crystal  space group  case  method  bulk modulus K [GPa]  experiment
AuCu3-type LaPd3  -  -  DFT-PBE  108  -
Al2O3 (alumina)  R-3  -  r2SCAN+rVV10  214  Al2O3 (phase not stated): bulk modulus 263 GPa
zincblende Sn0.5Ge0.5  -  -  RPBE  42  -
Al3GaSb2As2  Fmm2  -  PET-OMAD-S (machine-learned potential)  57  -
GaBNSb  P3m1  -  MACE-MPA-0 (machine-learned potential)  60  -
AgZn  Pm-3m  lattice parameters set to HfZn values  PET-OMat-S (machine-learned potential)  47  -
rock-salt GaN  Fm-3m  -  DFT-r2SCAN  246  bulk modulus 208 GPa (rock salt, high-pressure phase, bulk sample, high-pressure X-ray diffraction)
Na2YSe2F  Cmmm  -  SevenNet-0 (machine-learned potential)  49  -